First-principles data

Q: What does DFT-PBEsol give for a neutral O vacancy in ceria (CeO2) (Fm-3m) (48-atom cell)?
A: The total spin moment m_s of the cell is 2 Bohr magnetons and the highest spin magnetic moment among all atomic sites is 0.123 Bohr magnetons.

Q: What does DFT (r2SCAN) give for Cd substituting for Y in YAlO3 (Pnma) (1 in 8)?
A: The ΔE_sub is 8.6 eV.